Calculated properties

Compound & Space group & Functional & Result \\
\hline
ScPO4 & I-4 & PBE & bulk modulus 47 GPa \\
PbBVO5 & P31 & PBE+U & net moment 0.00 μB per atom \\